Computed values

- orthorhombic Co2Si (dicobalt silicide) (space group Pnma), O atoms dispersed at random in the lattice interstices, c = 3.1/100 per lattice site, FM starting guess, static ions, averaged over current directions: r2SCAN + Kubo-Greenwood on PBEsol geometries (remark: not checked against measurements; may be somewhat high, as the method gives the perfect crystal a resistivity too; unreliable and perhaps mostly an artifact, as the method gives even the perfect crystal a sizable resistivity; the host has few or slow carriers, so it may be off severalfold; any ferromagnetism of this host is weak, and may not be real; this functional tends to overestimate metals' moments) ρ0↑ (↑ = spin parallel to the starting moments) 230 μΩ·cm, residual electrical resistivity of the down-spin subband alone (initial moments taken as spin up) 280 μΩ·cm